formula	case	method	remark	bare-substrate work function [eV]
bare Pd(111)	ordered monolayer of the amine C4H11N (R-NH2 → RNH2*, R = butyl), 3.81 molecules per nm², 1 per cell	optB88-vdW on rev-vdW-DF2 geometries	not checked against measurements; r2SCAN+rVV10's magnetism here may be an artefact; noisy by about 0.05 eV	5.59
clean tetragonal W2N(001) with the β-Mo2N structure	ordered monolayer of the phosphonic acid C18H39O3P (R-PO(OH)2 → RPO3H* + ½ H2, R = octadecyl), 3.64 molecules per nm², 2 per cell	r2SCAN+rVV10 on rev-vdW-DF2 geometries	not checked against measurements	3.92
clean Al(111)	ordered monolayer of the phosphonic acid C2H7O3P (R-PO(OH)2 → RPO3H* + ½ H2, R = ethyl), 4.15 molecules per nm², 2 per cell	rev-vdW-DF2	not checked against measurements	4.23
clean Nb(110)	ordered monolayer of the carboxylic acid C19H38O2 (R-COOH → RCOO* + ½ H2, R = octadecyl), 4.34 molecules per nm², 1 per cell	r2SCAN+rVV10 on rev-vdW-DF2 geometries	not checked against measurements	4.67
bare CoSi2(111), ending in a Si-Co-Si trilayer	ordered monolayer of the phosphonic acid C6H7O3P (R-PO(OH)2 → RPO3H* + ½ H2, R = phenyl), 3.28 molecules per nm², 2 per cell	r2SCAN+rVV10 on rev-vdW-DF2 geometries	not checked against measurements	5.34
clean Ir(111)	ordered monolayer of the phosphonic acid C12H24F3O3P (R-PO(OH)2 → RPO3H* + ½ H2, R = 12,12,12-trifluorododecyl), 4.49 molecules per nm², 2 per cell	optB88-vdW on rev-vdW-DF2 geometries	not checked against measurements; noisy by about 0.05 eV	5.77
clean Ta(110)	ordered monolayer of the alkyne C8H6 (R-C≡CH → RCC* + ½ H2, R = phenyl), 4.35 molecules per nm², 2 per cell	optB88-vdW on rev-vdW-DF2 geometries	not checked against measurements; noisy by about 0.05 eV	4.99
bare θ-TaN(0001), ending in Ta	ordered monolayer of the thiol C6H6S (R-SH → RS* + ½ H2, R = phenyl), 3.36 molecules per nm², 1 per cell	r2SCAN+rVV10 on rev-vdW-DF2 geometries	not checked against measurements	5.24
bare WC(0001), ending in W	ordered monolayer of the carboxylic acid C5H10O2 (R-COOH → RCOO* + ½ H2, R = butyl), 3.9 molecules per nm², 2 per cell	optB88-vdW on rev-vdW-DF2 geometries	not checked against measurements; noisy by about 0.05 eV	5.10
pristine (110) face of NiAl	ordered monolayer of the thiol C6HF5S (R-SH → RS* + ½ H2, R = pentafluorophenyl), 2.89 molecules per nm², 1 per cell	optB88-vdW on rev-vdW-DF2 geometries	not checked against measurements; noisy by about 0.05 eV	4.90
clean Ti(0001)	ordered monolayer of the phosphonic acid C12H27O3P (R-PO(OH)2 → RPO3H* + ½ H2, R = dodecyl), 3.37 molecules per nm², 1 per cell	optB88-vdW on rev-vdW-DF2 geometries	not checked against measurements; r2SCAN+rVV10's magnetism here may be an artefact; noisy by about 0.05 eV	4.58
bare Cu(110)	ordered monolayer of the thiol C6H6S (R-SH → RS* + ½ H2, R = phenyl), 3.72 molecules per nm², 1 per cell	rev-vdW-DF2	not checked against measurements	4.74
clean Au(111)	ordered monolayer of the phosphonic acid C11H25O4P (R-PO(OH)2 → RPO3H* + ½ H2, R = 11-hydroxyundecyl), 3.43 molecules per nm², 1 per cell	optB88-vdW on rev-vdW-DF2 geometries	not checked against measurements; noisy by about 0.05 eV; without the herringbone reconstruction	5.48
bare RuAl(110)	ordered monolayer of the thiol C6HF5S (R-SH → RS* + ½ H2, R = pentafluorophenyl), 3.99 molecules per nm², 2 per cell	BEEF-vdW on rev-vdW-DF2 geometries	not checked against measurements; r2SCAN+rVV10's magnetism here may be an artefact	4.92
bare Ni(111)	ordered monolayer of the amine C12H27N (R-NH2 → RNH2*, R = dodecyl), 5.5 molecules per nm², 2 per cell	optB88-vdW on rev-vdW-DF2 geometries	not checked against measurements; noisy by about 0.05 eV	5.39
bare Ag(111)	ordered monolayer of the amine C10H6F17N (R-NH2 → RNH2*, R = 1H,1H,2H,2H-perfluorodecyl), 3.47 molecules per nm², 1 per cell	optB88-vdW on rev-vdW-DF2 geometries	not checked against measurements; noisy by about 0.05 eV	4.77